First-principles data

Formula, Case, Method, Remark, Result
aqueous oxidation of the Si-Si bond of Si(SiH3)(PH2)(OH)-SiH3 (a cluster model of silicon with phosphorus) by H2O2, "with 3 extra water molecules treated explicitly, 1 mol L⁻¹ etchant, oxidation via a multistep mechanism", LC-ωPBE-D3(BJ)/SMD//B3LYP-D4, this method missed its lab check, ΔG‡ at 25 °C (maximum rise in G from the reactants or any prior minimum) 114.0 kJ mol⁻¹; log10(k_Eyring/s⁻¹) per bond at 25 °C with 1 mol/L etchant -7.2
Si–C bond cleavage in Si(OH)3-CH(SiH3)2 (SiC or SiCO cluster model) via acid hydrolysis with H3O⁺ in water, "3 more waters included explicitly, 1 mol dm⁻³ etchant, proceeds dissociatively", LC-ωPBE-D3(BJ)/SMD//B3LYP-D4, "this method missed its lab check; probably too high, as the hydronium must stay beside the bond", ΔG‡ at 25 °C (maximum rise in G from the reactants or any prior minimum) 179.5 kJ mol⁻¹; log10(k_Eyring/s⁻¹) per bond at 25 °C with 1 mol/L etchant -18.6
the aqueous oxidation of the Si-Si bond of SiH(SiH3)2-SiH3 (a cluster model of silicon) by peracetic acid with HF, "3 further explicit waters, etchant at 1 mol/L, its parts already together, one-step oxidation", LC-ωPBE-D3(BJ)/SMD//B3LYP-D4, this method missed its lab check, ΔG‡ at 25 °C (maximum rise in G from the reactants or any prior minimum) 137.1 kJ mol⁻¹; decadic logarithm of the Eyring–Polanyi rate per bond in s⁻¹ at 25 °C with the pre-formed etchant complex at 1 mol dm⁻³ -11.2
aqueous-phase scission of the silicon–germanium bond in SiH(GeH3)(SiH3)-GeH3 (a molecular model for SiGe) by the HF2⁻ ion, "with 3 extra explicit water molecules and 1 M etchant, via an associative route other than the lowest route identified", PBE0-D3(BJ)/SMD//B3LYP-D4, this method missed its lab check; ωB97M-V's barriers for Ge and SiGe are far above those from measured etch rates, ΔG‡ at 25 °C (maximum rise in G from the reactants or any prior minimum) 122.0 kJ mol⁻¹
the aqueous oxidation of the Ge-Si bond of Ge(SiH3)(OH)2-SiH3 (a cluster model of SiGe) by H2O2 with NH3, "3 further explicit waters, etchant at 1 mol/L, its parts already together, multistep oxidation", ωB97M-V/SMD//B3LYP-D4, this method missed its lab check; ωB97M-V's barriers for Ge and SiGe are far above those from measured etch rates, ΔG‡ at 25 °C (maximum rise in G from the reactants or any prior minimum) 65.2 kJ mol⁻¹; decadic logarithm of the Eyring–Polanyi rate per bond in s⁻¹ at 25 °C with the pre-formed etchant complex at 1 mol dm⁻³ 1.4
aqueous-phase scission of the germanium–silicon bond in GeH(SiH3)F-SiH3 (a molecular model for SiGe) by the OH⁻ ion, "associative pathway, 3 additional explicit waters, etchant concentration 1 mol/L", r2SCAN-D4/SMD//B3LYP-D4, "this method missed its lab check; rough, as its top isn't a saddle; a lower path may exist; ωB97M-V's barriers for Ge and SiGe are far above those from measured etch rates", ΔG‡ at 25 °C (maximum rise in G from the reactants or any prior minimum) 155.9 kJ mol⁻¹; log10(k_Eyring/s⁻¹) per bond at 25 °C with 1 mol/L etchant -14.5
the aqueous cleavage of the Ge-Ge bond of GeH2(GeH3)-GeH3 (a cluster model of germanium) by H2F3⁻, "3 further explicit waters, etchant at 1 mol/L, direct path with no adduct", r2SCAN-D4/SMD//B3LYP-D4, this method missed its lab check; ωB97M-V's barriers for Ge and SiGe are far above those from measured etch rates, ΔG‡ at 25 °C (maximum rise in G from the reactants or any prior minimum) 141.4 kJ mol⁻¹; log10(k_Eyring/s⁻¹) per bond at 25 °C with 1 mol/L etchant -12.0
bond-breaking attack of aqueous HF2⁻ on the Si–Cl bond of a Si(OSiH3)(OH)2-Cl cluster modeling a residual Cl impurity in SiO2, "associative pathway, 3 additional explicit waters, etchant concentration 1 mol/L", r2SCAN-D4/SMD//B3LYP-D4, this method missed its lab check, ΔG‡ at 25 °C (maximum rise in G from the reactants or any prior minimum) 28.9 kJ mol⁻¹; log10(k_Eyring/s⁻¹) per bond at 25 °C with 1 mol/L etchant 7.7
the aqueous cleavage of the Si-O bond of Si(OH)2F-OSiH3 (a cluster model of SiO2) by F⁻ with NH4⁺, "3 further explicit waters, etchant at 1 mol/L, its parts already together, associative path", LC-ωPBE-D3(BJ)/SMD//B3LYP-D4, this method missed its lab check, ΔG‡ at 25 °C (maximum rise in G from the reactants or any prior minimum) 71.9 kJ mol⁻¹; decadic logarithm of the Eyring–Polanyi rate per bond in s⁻¹ at 25 °C with the pre-formed etchant complex at 1 mol dm⁻³ 0.2
the aqueous cleavage of the Ge-H bond of Ge(GeH3)3-H (a cluster model of germanium) by HF, "3 further explicit waters, etchant at 1 mol/L, direct path with no adduct", r2SCAN-D4/SMD//B3LYP-D4, this method missed its lab check; ωB97M-V's barriers for Ge and SiGe are far above those from measured etch rates, ΔG‡ at 25 °C (maximum rise in G from the reactants or any prior minimum) 134.0 kJ mol⁻¹; log10(k_Eyring/s⁻¹) per bond at 25 °C with 1 mol/L etchant -10.7
aqueous cleavage of the Si-O bond of Si(CH3)3-OSi(OH)3 (a cluster model of a silylated oxide or low-k film) by H2SO4, "with 3 extra waters treated explicitly, 1 mol L⁻¹ preassembled etchant, direct pathway involving no adduct", r2SCAN-D4/SMD//B3LYP-D4, this method missed its lab check, ΔG‡ at 25 °C (maximum rise in G from the reactants or any prior minimum) 104.8 kJ mol⁻¹; decadic logarithm of the Eyring–Polanyi rate per bond in s⁻¹ at 25 °C with the pre-formed etchant complex at 1 mol dm⁻³ -5.6
Si–C bond-breaking reaction of Si(OH)3-CH2SiH3 (a cluster modeling SiC or SiCO) with F⁻ in water, "no further explicit waters, etchant at 1 mol/L, associative path", ωB97M-V/C-PCM//B3LYP-D4, "this method missed its lab check; B3LYP-D4 and ωB97M-V disagree, so the saddle may be misplaced; with so few waters the separated reactants lie too high, so the etchant seems too reactive", ΔG‡ at 25 °C (maximum rise in G from the reactants or any prior minimum) 83.6 kJ mol⁻¹; log10(k_Eyring/s⁻¹) per bond at 25 °C with 1 mol/L etchant -1.8